Q: What does MACE-MPA-0 (machine-learned potential) give for intermetallic MnPtAl in #194?
A: The average volume per atom is 14.8 Å³ per atom.